1. PtSSe in P21/m, sheet, 1 layer: DFT (LDA) electron affinity χ 4.67 eV
2. C$_{5}$Si$_{4}$Ta in No. 160, neutral Si antisite on the C site (site 5 of 5), supercell of 40 atoms: GFN1-xTB (tight binding) electronic density of states near the Fermi level (within about 0.4 eV) 0.270 states/eV per atom
3. CNV$_{2}$ in No. 123, B replacing C, 12.5% B substitution: DFT (r2SCAN) a 2.918 angstrom, unit-cell edge length c 4.143 angstrom, average bond length at the dopant site (6 nearest neighbors) 2.104 angstrom, lattice volume change on a per-atom basis 0.472 %
4. W2Mo in Fmmm, (001) surface, 6.7 Å film: DFT (r2SCAN) theoretical energy gap 0.00 eV